TASK predicts that oxygen vacancy (V_O) close to the interface between amorphous Al₂O₃ and amorphous SiO₂ (site in the amorphous Al₂O₃ film, 3.7 Å off interface 1, CN = 3 (Al)) (remark: one site in one model; includes a wider rearrangement of the stack; not converged with the cell's size; a lower structure may be missing; the same calculation in HSE06 missed its lab check) has a transition level above valence band of amorphous Al2O3 (+2/0) of 3.03 eV.